Compound; Space group; Functional; Remark; Alloy formation enthalpy from the P4/mmm parent compounds Ta3RhPt2 and Ta3PdPt2 [meV per atom]
tetragonal Ta-Pd-Rh-Pt compound Ta6PdRhPt4; #139; LDA (VWN); doubtful: it includes the strain energy of another functional's geometry; -0.963